Computed values

formula; space group; method; calculated excess of the least direct gap over the band gap by DD-RSH-CAM [eV]
Rb2SnTe4; P2_1/c, No. 14; DD-RSH-CAM with spin-orbit coupling; 0.07
NaCuAl2Te4; I-4, No. 82; DD-RSH-CAM with spin-orbit coupling; 0.00
Li4ZnAlAs3; Cm, No. 8; DD-RSH-CAM with spin-orbit coupling; 0.19
B2O3; Pbcn, No. 60; DD-RSH-CAM; 0.20
MgAl2SiN4; Pc, No. 7; DD-RSH-CAM; 0.06
Al2Ti3O9; C2/c; DD-RSH-CAM; 0.32
C2H4B7N7; Pm; DD-RSH-CAM; 0.27
AlBr; Cmcm, No. 63; DD-RSH-CAM with spin-orbit coupling; 0.09
CuAlSi2As4; I-4, No. 82; DD-RSH-CAM with spin-orbit coupling; 0.00
BeSiAsP; Pmm2, No. 25; DD-RSH-CAM with spin-orbit coupling; 0.17
ScGaO3; I-4m2, No. 119; DD-RSH-CAM with spin-orbit coupling; 0.09
LaMg2TaN4; I-42m, No. 121; DD-RSH-CAM with spin-orbit coupling; 0.40
BeB4S7; C2, No. 5; DD-RSH-CAM; 0.24
AcAlN2; P2_12_12_1, No. 19; DD-RSH-CAM with spin-orbit coupling; 0.00
PbAl2O4; Ama2, No. 40; DD-RSH-CAM with spin-orbit coupling; 0.08
BeGeB2N4; I-42m, No. 121; DD-RSH-CAM with spin-orbit coupling; 0.22